Calculations on Zn segregated at the fcc Cu Σ5 (210)[001] symmetric tilt GB (1.17 solute atoms per nm²) with r²SCAN (remark: this method missed its lab check) yield an energy change on moving the solute from its most stable bulk Cu site to the most stable segregation site (negative if bound) of -0.16 eV.